Simulation summary

[r2SCAN meta-GGA] Mg₈YZn₄ intermetallic in C2/m, #12, neutral Y vacancy, relative to the pure elements, supercell of 52 atoms: E_f = 2.3 eV
[HSE06 hybrid DFT] SrNiAl₂ intermetallic in Cmcm, #63, Si substituting for Al, 1-in-16 replacement: substitution energy = -0.2 eV
[DFT (PBEsol)] IrAl3 in P63/mmc, Sb substituting for Ir, 5.56% Sb: lattice parameter a = 4.275 Å, c-axis lattice parameter = 7.827 Å, ⟨d⟩ from the doped site to its 11 NNs = 2.912 Å, volumetric strain based on volume per atom = 1.536 %
[r2SCAN meta-GGA] LaAu₆Si₂ (lanthanum gold silicide) in P4/mmm, #123: mean density of states in a window of roughly ±0.4 eV centred on EF = 0.339 states/eV per atom
[HSE06 hybrid DFT] MgGa2HfO6 in R3: computed widest band gap in the vicinity of the Fermi level = 5.432 eV, computed energy separation between the highest filled and lowest empty states = 5.432 eV
[vdW-DF3-opt2] Ag₅Al₇ intermetallic in Pm, #6, neutral C in an interstitial position, 24 atoms/cell: mean density of states in a window of roughly ±0.4 eV centred on EF = 0.302 states/eV per atom
[DFT (PBEsol)] Ti₃Nb₃C₂N₄ in Pm, #6, neutral C vacancy (next to 4 Nb and 2 Ti), 24 atoms/cell: mean density of states in a window of roughly ±0.4 eV centred on EF = 0.402 states/eV per atom
[r2SCAN meta-GGA] CoNi₂Cu₂Al₅ intermetallic in P4mm, #99, (110) facet, t_film = 4.1 Å: vacuum work function = 4.8 eV
[HSE06 hybrid DFT] HfNb₂Si₂ (hafnium niobium silicide) in P4/mbm, #127, (100) facet, t_film = 10.2 Å: mean density of states in a window of roughly ±0.2 eV centred on EF = 0.571 states/eV per atom
[r2SCAN meta-GGA] ScZr4N4 in I4/m: formation enthalpy = -1.8 eV/atom
[HSE06 hybrid DFT] Ga₂SbBi in P4̄m2, #115, Ge substituting for Bi, 1-in-8 replacement: computed energy separation between the highest filled and lowest empty states = 0.000 eV
[r2SCAN meta-GGA] CdHg₅Te₆ (cadmium mercury telluride) in P31m, #157: mass density = 7.316 g/cm3, mean nearest-neighbour (NN) spacing = 2.846 Å, lattice parameter a = 8.040 Å, c-axis lattice parameter = 7.626 Å, average distance from Cd to its 4 nearest neighbors = 2.844 Å, average distance from Hg to its 4 nearest neighbors = 2.849 Å
[HISS] Ba₂SrS₃ (barium strontium sulfide), (100)-oriented film, ~11 Å slab cut parallel to {110} of the cubic parent structure, with Ca occupying the outermost Ba sites: computed band gap Eg = 3.0 eV
[r2SCAN meta-GGA] MgZn2F6 in P-31m, (10-10) surface, 4.4 Å film: conduction band minimum below the vacuum level = 3.0 eV
[DFT (PBEsol)] BiTlF₆ (bismuth thallium fluoride) in R3̄, #148, Sn substituting for Bi, 1-in-4 replacement (remark: doubtful: it relaxed to a cell whose proportions differ from the given one's by over 8%): total spin moment per cell = 0.426 μ_B, maximum local spin moment = 0.052 μ_B
[DFT (PBEsol)] CrIr intermetallic in P4/mmm, #123, (110) facet, t_film = 9.3 Å (remark: doubtful): vacuum work function = 5.0 eV